{"compound": "ordered Hf0.5Zr0.5O2", "space_group": "Cmmm, orthorhombic", "system": "Pd substitutional on Hf", "method": "DD-RSH-CAM", "nearest-neighbor Pd-O distance (charge state -3) [Å]": 2.23, "off-centre displacement of the Pd atom at charge -3 [Å]": 0.00, "nearest-neighbor Pd-O distance (charge state -4) [Å]": 2.01, "off-centre displacement of the Pd atom at charge -4 [Å]": 1.22}
{"compound": "yttrium aluminum garnet (Y3Al5O12)", "system": "Pd substitutional on Al, substitutional site 16a, coordination number 6 with O ligands, mean bond length at the site 1.92 Å", "method": "DD-RSH-CAM", "remark": "this charge state isn't settled", "nearest-neighbor Pd-O distance (charge state +3) [Å]": 1.96, "off-centre displacement of the Pd atom at charge +3 [Å]": 0.01}